First-principles data

Within r²SCAN+SOC, the manganese zinc germanide MnZnGe (space group I4/mmm, tetragonal) is found to have a magnetic anisotropy constant of 0.16 MJ/m³ and a magnetic anisotropy energy of 0.045 meV per magnetic atom.

Within r²SCAN+U, MnSn2TeO8 (space group Cmmm, orthorhombic) is found to have an energy above hull of 50 meV/atom.

Within r²SCAN+SOC, holes in C3H3KO3 (potassium pyruvate) (space group P2_1/c, monoclinic) (remark: The holes are so heavy that they may hop rather than move in bands, which the calculation assumes) is found to have a Seebeck coefficient at 300 K (doping 1e+18 per cm³) of 774 μV/K, a Seebeck coefficient at 300 K (doping 1e+19 per cm³) of 575 μV/K, a Seebeck coefficient at 300 K (doping 1e+20 per cm³) of 377 μV/K and a Seebeck coefficient at 300 K (doping 1e+21 per cm³) of 176 μV/K.

Within HSE06+SOC, holes in molybdenum nickel phosphide MoNiP2 (space group P6_3/mmc, hexagonal) is found to have a Seebeck coefficient at 300 K (doping 1e+21 per cm³) of 1 μV/K.

Within r²SCAN, a neutral indium-site vacancy in copper indium oxide Cu2In2O5 (space group Pna2_1, orthorhombic) (Wyckoff 4a, (x, y, z) = (0.21, 0.29, 0.39), In-rich chemical potentials) (remark: ends as Cu on In's site, 4.7 Å from a vacancy of Cu) is found to have a formation energy of 5.96 eV.

A silicon atom occupying a vanadium lattice site in aluminum vanadium oxide AlV3O9 (space group C2/c, monoclinic) (site 4e, (x, y, z) = (0, 0.49, 0.25), μ limit with the lowest defect E_form) was studied in r²SCAN with HSE06 band edges (remark: further charges may be stable), where its formation energy with Fermi level at valence band top (charge 0) equals 1.92 eV and its formation energy with Fermi level at valence band top (charge -1) equals 3.71 eV.

Within r²SCAN with HSE06 band edges, a magnesium self-interstitial in magnesium zinc phosphide Mg2ZnP2 (space group P3m1, trigonal) (remark: further charges may be stable) is found to have a transition level above valence band (+2/0) of 1.17 eV and a transition level below conduction band (+2/0) of 0.48 eV.

the lanthanum gallium germanide La5GaGe2 (space group I4/mcm, tetragonal) was studied in r²SCAN, where its nearest neighbours (Ge–Ge) equals 2.77 Å, its nearest neighbours (La–Ge) equals 3.13 Å and its nearest neighbours (La–Ga) equals 3.34 Å.

A fluorine atom occupying an oxygen lattice site in calcium lanthanum niobium oxide Ca2LaNbO6 (space group Pc, monoclinic) (Wyckoff position 2a (0.97, 0.47, 0.81)) was studied in r²SCAN with HSE06 band edges (remark: further charges may be stable), where its transition level below conduction band (+1/0) equals 0.74 eV.

Within r²SCAN, Na2HgGeO4 (space group Pmn2_1, orthorhombic) is found to have a quadrupole coupling size (Hg) of 94.7 MHz and a highest NQR line (Hg) of 52.2 MHz.

Within DD-RSH-CAM, an interstitial hydrogen atom in Tl3BSe3 (space group P2_1/m, monoclinic) is found to have a transition level above valence band (+1/-1) of 0.49 eV and a transition level below conduction band (+1/-1) of 0.81 eV.

BiSe2(100)/BaZrN2(001) was studied in r²SCAN+rVV10, where its work of separation equals 0.83 J/m².

intermetallic La4NiIr2 (space group C2/m, monoclinic) was studied in r²SCAN, where its quadrupole coupling size (Ir) equals 521 MHz and its highest NQR line (Ir) equals 261 MHz.

intermetallic Rh2VAl (space group I4/mmm, tetragonal) was studied in r²SCAN+SOC, where its magnetic anisotropy constant equals 0.37 MJ/m³, its magnetic anisotropy energy equals 0.13 meV per magnetic atom and its magnetic anisotropy field equals 4.2 T.

Within r²SCAN+SOC, intermetallic VPd3Pt (space group Cmcm, orthorhombic) is found to have an orbital moments (spins along [1 −0.03 0.74], V) of 0.026 μB, an orbital moments (spins along [1 0.34 −0.95], V) of 0.031 μB and an orbital moments (spins along [1 0.34 −0.95], Pt) of 0.019 μB.

Within r²SCAN, the gadolinium cobalt germanide Gd2CoGe2 (space group C2/m, monoclinic) is found to have a resistivity times mean free path along worst axis of 51.3 ×10⁻¹⁶ Ω m² and a spin polarisation of current of -8 %.

Within HSE06, a nitrogen-site vacancy in amorphous Hf18.18Si18.18N18.18O45.45 (at.%) (site average) (remark: this method failed its lab check in oxides; a learned potential made the glass) is found to have a transition level above valence band (+2/+1) of 1.98 eV and a transition level below conduction band (+2/+1) of 2.40 eV.

Within HSE06, holes in barium dysprosium palladium oxide BaDy2PdO5 (space group P4/mbm, tetragonal) is found to have a Seebeck coefficient at 600 K (doping 1e+18 per cm³) of 823 μV/K, a Seebeck coefficient at 600 K (doping 1e+19 per cm³) of 624 μV/K, a Seebeck coefficient at 600 K (doping 1e+20 per cm³) of 427 μV/K and a Seebeck coefficient at 600 K (doping 1e+21 per cm³) of 234 μV/K.

the barium strontium bismuth oxide Ba3SrBi2O9 (space group P-3m1, trigonal) was studied in HSE06+SOC, where its undoped carriers of each sign (900 K) equals 1.6e+16 per cm³.

Recoil-free γ-ray resonance absorption by gold-197 in palladium gold arsenide Pd7AuAs2 (space group I4/mmm, tetragonal) was studied in r²SCAN, where its quadrupole splitting (Au) equals 0.21 mm/s, its field gradient Vzz (Au) equals 1.95 ×10²¹ V/m² and its field gradient's asymmetry (Au) equals 0.00.

Within r²SCAN+U, a chemically disordered alloy of (FexGa1−x)2O3 (x = 0.25) (space group R-3c, rhombohedral) is found to have a net spin moment of 0.00 μB/atom.

Within r²SCAN shifted to the HSE06 gap, the lanthanum beryllium titanium sulfide La3BeTiS7 (space group P6_3, hexagonal) is found to have a direct absorption at 589 nm of 4.1 per μm.

the cadmium zinc telluride Cd4ZnTe5 (space group R3m, rhombohedral) was studied in HSE06+SOC, where its undoped Seebeck coefficient with scattering by density of states (600 K) equals -1078 μV/K.

Within r²SCAN, recoil-free γ-ray resonance absorption by iridium-193 in Zr3NiIrCuAl3 (space group P-6, hexagonal) is found to have a quadrupole splitting (Ir) of 7.50 mm/s, a field gradient Vzz (Ir) of 48.7 ×10²¹ V/m² and a field gradient's asymmetry (Ir) of 0.00.